Computed values

Q: What does TASK give for oxygen interstitial close to the amorphous Al2O3/amorphous SiO2 interface (on the amorphous SiO2 side of interface 1 at 5.6 Å, 1 O + 1 Si neighbours in the +1 state and 2 Si in the -2 state) (remark: one site in one model; shallow levels aren't counted)?
A: The lowest-formation-energy charge state with the Fermi level at the valence band edge of amorphous Al2O3 is 0.00 e and the stable charge state with the Fermi level at the conduction band minimum of a-Al2O3 is -2 e.